barium tantalum oxide BaTaO₃ (space group Pn-3, No. 201) by r2SCAN -> density 7.97 g/cm³, energy above competing phases 202 meV/atom, cohesive energy 6.68 eV/atom, states at Fermi level 0.30 per eV per atom
Na₂Cu₂MgZnTe₄ (space group P2₁/m, No. 11) by r2SCAN -> formation energy -0.62 eV per atom
ZnGeTeO₆ (space group P312, No. 149) by HSE06 -> computed band gap 3.97 eV
Fe₄CoAs₄H (space group I4/m, No. 87) by r2SCAN -> volume 13.7 Å³ per atom
terbium niobium sulfide TbNb₄S₈ (space group P6₃/mmc, No. 194) by r2SCAN -> formation energy -1.55 eV per atom
magnesium tungsten nitride Mg₃WN₄ (space group Pmn2₁, No. 31) by r2SCAN+rVV10 -> formation energy -1.08 eV per atom
Sc₃ThTiCN₄ (space group C2/m, No. 12) by r2SCAN -> net magnetic moment 0.00 μB per atom
Fe₄Co₃Ir intermetallic (space group Im-3m, No. 229) by r2SCAN -> density 10.12 g/cm³, energy above competing phases 19 meV/atom, cohesive energy 5.19 eV/atom, states at Fermi level 0.50 per eV per atom
barium indium oxide Ba₃In₄O₉ (space group R32, No. 155) by r2SCAN -> electrons' distance to the next band at their edge 2.72 eV, holes' least distance to the next band, among the states near their edge 0.00 eV, hole mass in the lightest direction 1.78 mₑ, hole mass in the heaviest direction 11.7 mₑ, distance from the holes' edge to the other spin's 0.00 eV, holes' distance to the next band at their edge 0.42 eV
FeAu₂Al₂ intermetallic (space group I4/mmm, No. 139) by r2SCAN -> formation energy -0.29 eV per atom
magnesium cadmium zinc oxide MgCdZn₃O₅ (space group Pna2₁, No. 33) by HSE06 -> computed band gap 2.55 eV
magnesium tetrafluoroborate (space group P-3m1, No. 164) by r2SCAN+rVV10 -> bulk modulus 35 GPa
thallium magnesium oxide Tl₂MgO₄ (space group Fd-3m, No. 227), (310) surface plane by r2SCAN -> ionization potential 6.17 eV
terbium iridium phosphide TbIr₂P (space group Pnma, No. 62), (101) surface plane by r2SCAN -> surface energy 1.48 J/m²
Sc₂SiSe (space group Cmcm, No. 63) by r2SCAN -> volume 19.2 Å³ per atom
Ti₄PdZnGa₁₀ intermetallic (space group P4/mmm, No. 123) by r2SCAN -> shear modulus 66 GPa, Young's modulus 168 GPa